DFT results

## CuAu2F6 (space group C2/c), 197Au Mössbauer spectrum
r2SCAN results
nuclear quadrupole splitting of Au: -2.92 mm/s
zz component of the Au electric-field-gradient tensor in its principal axis system: -25.2 ×10²¹ V/m²
(V<sub>xx</sub> − V<sub>yy</sub>)/V<sub>zz</sub> at the Au site: 0.76